HISS run on substitutional N at the O site in amorphous InGaZnO4, mean across sites (remark: a learned potential made the glass; not checked against measurements, and a related check on crystals missed) finished: energy of the oxygen vacancy filling reaction with half a molecule of N2 (defect charge 0 unfilled and -1 filled, Fermi level at the conduction band minimum, negative if favoured) = -0.35 eV, energy of the oxygen vacancy filling reaction with half a molecule of N2 (defect charge +2 unfilled and -1 filled, Fermi level at the conduction band minimum, negative if favoured) = -1.09 eV
HSE06 (relaxed in HSE06) run on N on O's site in amorphous In-Zn oxide (In:Zn = 1:2), mean over sites (remark: a learned potential made the glass; not checked against measurements, and a related check on crystals missed) finished: correlation energy U = -0.22 eV
r2SCAN+rVV10 run on antipolar orthorhombic (Pbca) ZrO2 with Si on 6.25% of the cation sites, clamped to the polar phase's (111) plane at +2% biaxial strain, in its own lowest orientation, one quasi-random Zr30Si2O64 cell finished: effective coordination number of Si = 4.3, average first-shell bond length of Si = 1.723 angstrom, effective coordination number of Zr = 6.7, average first-shell bond length of Zr = 2.159 angstrom, effective coordination number of O = 3.1, average first-shell bond length of O = 2.103 angstrom
CCSD(T)//PBE0-D3(BJ) run on the gas-phase reaction Sn(OMe)4 + HF → SnF(OMe)3 + MeOH (remark: not checked against measurements; the saddle lies below the separated products; the reactants first form a complex; the barrier from the reactants' complex may be much higher) finished: H_TS − ΣH(separated reactants) at 298 K, one step = -30.5 kJ/mol
rev-vdW-DF2 run on reaction SiC* → C* + Si* on Si-terminated NbSi2(10-12) (remark: this method missed its lab check) finished: activation barrier relative to the adsorbed reactant = 1.36 eV
r2SCAN on HSE06 geometries run on α-quartz SiO2, C_Si–O_i center, charge -1, spin 1/2, about C1 symmetry, nucleus: Si with 4 O at 1.58 to 1.63 Å, 3.59 Å from the atom with the most spin (remark: this charge is never the stable one; the isotropic part lacks core polarization) finished: ²⁹Si Fermi contact term = 1.54 MHz, silicon-29 dipolar hyperfine coupling constant (A∥ − A_iso)/2 = 0.34 MHz
PBEsol ΔSCF on r2SCAN geometries run on GaN, Al_Ga–V_Ga center, charge -3, atom: N with 1 Al at 1.79 Å and 2 Ga at 1.85 Å, 1.8 Å from the defect (remark: such values missed their lab check) finished: N 1s core-level shift relative to the perfect crystal = -2.68 eV
transition-state theory on RPBE//r2SCAN+rVV10 run on Ge(110) surface with Cl termination, reaction SiH2Cl2(g) + Cl* → H* + SiHCl3(g) (exchange with a surface group; the two bonds swap partners) at a surface Ge atom, 1.36 nm² surface cell (remark: not checked against measurements; includes the strain of a crowded layer) finished: base-10 logarithm of the per-site rate (s⁻¹, per free site) of barrier crossing from the gas at 1 Torr and 300 °C = -23.6, base-10 logarithm of the per-site rate (s⁻¹, per free site) of barrier crossing from the gas at 1 Torr and 400 °C = -19.9, base-10 logarithm of the per-site rate (s⁻¹, per free site) of barrier crossing from the gas at 1 Torr and 500 °C = -17.2
rev-vdW-DF2 on r2SCAN+rVV10 geometries run on HfO2 glass, reaction Hf-O + NH3 → Hf-NH2 + H-O of one molecule with one Hf-O bond, at the bond with the lowest-energy activated complex found (remark: barely checked against measurements; a learned potential made the glass; probably about 0.2 eV too low, to judge by coupled cluster on molecules; the search is unsure in glasses with a metal; the attacked bond doesn't fully break; includes the molecule's move from another atom, where it may react more easily) finished: barrier to reaction from the molecule's energetically most favourable state beside the bond = 0.72 eV
r2SCAN on r2SCAN+rVV10 geometries run on non-crystalline Si3N4 functionalized with NH2 at 4.3 groups/nm² and NH at 4.3 groups/nm², C atom (bonded to H and 2 C; one of 3 alike) of intact adsorbed pyridine, coverage = 0.86/nm2 (remark: one small patch, and a learned potential made the glass; the surface is metastable, as it has a lower form) finished: net Bader charge of the carbon atom in the ground state = 0.02 e, spread of the C 1s initial-state shifts across like atoms (highest minus lowest) = 0.37 eV
RPBE run on missing aluminum atom on the D022 Al3Nb(110) surface terminated by aluminum, ideal bulk truncation, energetically most favorable termination (remark: the same calculation in r2SCAN missed its lab check on pure metals' adatoms) finished: diffusion barrier E_m along [-110] = 0.69 eV, Arrhenius activation energy for diffusion (formation + migration) in direction [-110], stoichiometric material at 300 °C = 1.96 eV, energy barrier to migration at right angles to [-110] = 1.03 eV, total activation energy of diffusion (E_form + E_mig), direction perpendicular to [-110], stoichiometric crystal at 300 °C = 2.30 eV
ωB97M-V//ωB97X-D3(BJ) run on reactant complex of the gas-phase abstraction Co(tmeda)Cl2 + H → Co(tmeda)Cl + HCl, triplet; tmeda: tetramethylethylenediamine (remark: not checked against measurements) finished: enthalpy at 298 K with respect to the infinitely separated reactants = -81.9 kJ/mol
DFT-r2SCAN run on polar orthorhombic (Pca21) ZrO2 with Ca on 3.12% of the cation sites and compensating vacancies on 1.56% of the O sites, (111) layer, -3% biaxial strain, one quasi-random Zr31CaO63 structure, lowest polarization-inversion path found with no constraint on the path, 32 formula units (remark: not checked against measurements; the path passes a structure below both polar states) finished: polarization switching barrier = 20.0 meV per formula unit
rev-vdW-DF2 run on NiCp(NO) adsorbed on Ni(111) finished: change in zero-point energy upon adsorption = -0.02 eV, adsorbate net charge from Bader charge analysis = -0.47 e, work function change upon adsorption at one adsorbate per 0.85 nm² = -0.91 eV, highest-frequency harmonic mode of the adsorbate = 3156 cm⁻¹
harmonic transition-state theory on RPBE//rev-vdW-DF2 run on H2O(ads) → OH(ads) + H(ads) on tetragonal MoSi2(110) (Mo/Si termination) finished: log10 of the forward rate constant in s⁻¹ at 200 °C = 2.9, log10 of the forward rate constant in s⁻¹ at 300 °C = 4.5, log10 of the forward rate constant in s⁻¹ at 400 °C = 5.7, common logarithm of the rate constant of the back reaction in s⁻¹ per site, at 300 °C and unit coverages = 2.6, base-10 logarithm of the reactive sticking coefficient at 300 °C = -8.4
HSE06-D3(BJ)//r2SCAN+rVV10 run on Br-terminated Si(001)-(2×1) except at the reaction site, reaction B2H6(g) → BH3* + BH3(g) (dissociative adsorption) at the two atoms of one dimer (bare Si and bare Si), 2.36 nm² surface cell (remark: not checked against measurements) finished: adsorption energy before reaction (negative if bound) = -0.53 eV, E(separated products) − E(separated reactants) = -0.09 eV
DFT-HSE06 run on CuAu-I ordered In0.5Ga0.5As [P-4m2], Na_i defect, alloy with ordered site occupancies, in the most stable geometry found along its diffusion pathway (remark: a rival form or path lies close; not checked against measurements) finished: minimum principal component of the elastic dipole tensor, charge state +1, Fermi level at the valence band maximum (positive for expansion) = 4.4 eV, intermediate principal value of the elastic dipole tensor (positive = expansive) for charge state +1, Fermi level at the VBM = 7.9 eV, largest eigenvalue of the defect force-dipole tensor at charge +1, with the Fermi level at the valence band edge (positive when the defect expands the lattice) = 7.9 eV
r2SCAN+rVV10 run on clean tungsten (110) surface, inhibitor layer of 1-hexyne (bound by BuCCH → C6H9* + ½ H2), 1.48 nm² supercell (remark: this method missed its lab check on layers' densities and losses) finished: reaction energy per added molecule from 4 to 4.7 per nm² = -3.43 eV
PBE0-D3(BJ)//ωB97X-D3(BJ) run on unimolecular decomposition of Ge2H4(g) to GeH2GeH(g) and H(g), parent molecule: digermene (remark: not checked against measurements) finished: BDE at 0 K = 2.71 eV
CCSD(T)//ωB97X-D3(BJ) run on gas-phase dissociative ionization e⁻ + SbH(NHMe)2 → SbH(NHMe)⁺ + NHMe + 2 e⁻ (remark: not checked against measurements) finished: 0 K thermochemical threshold energy = 9.37 eV
ωB97M-V//ωB97X-D3(BJ) run on the gas-phase dissociation AlH(vinyl)⁺ → AlH⁺ + C2H3 (remark: not checked against measurements) finished: E_diss at 0 K = 3.90 eV
PBE0-D3(BJ)//ωB97X-D3(BJ) run on gaseous BH(AsH3), name: (arsine)hydridoboron (remark: not checked against measurements) finished: anion vertical detachment energy (after anion rearrangement) = 0.89 eV
r2SCAN on r2SCAN+rVV10 geometries run on hydroxylated wurtzite ZnO(10-10), with 3.0 terminal OH, 3.0 bridging OH and 3.0 H2O per nm², surface O atom (bonded to 4 Zn; 2.6 Å below the surface's top heavy atom; one of 8 alike) finished: net Bader charge of the oxygen atom in the ground state = -1.28 e, QTAIM charge of O in the presence of the core hole, including the hole's charge = -0.81 e, spread of the O 1s initial-state shifts across like atoms (highest minus lowest) = 0.18 eV
DFT-r2SCAN run on wurtzite AlN with Sc on 25% of the cation sites, (0001) film at 0% biaxial strain, one quasi-random Al36Sc12N48 cell, uniform polarization reversal through the layered hexagonal structure (remark: not checked against measurements) finished: polarization switching barrier = 291.5 meV per formula unit, end-point energy difference of the switching path (final minus initial) at fixed dopant arrangement = 4.0 meV per formula unit